DFT results

HSE06 hybrid DFT gives Mn$_{\mathrm{Sn}}$ in cassiterite (stannic oxide) (charge +1, spin 2, about C2v symmetry, nucleus: Sn with 6 O at 2.06 to 2.09 Å, 3.16 Å from the atom with the most spin, mean of 2 alike) (remark: the isotropic part lacks core polarization) an isotropic ¹¹⁹Sn hyperfine coupling a of -69.6 MHz and an axial ¹¹⁹Sn hyperfine coupling b (A∥ = a + 2b) of -2.50 MHz.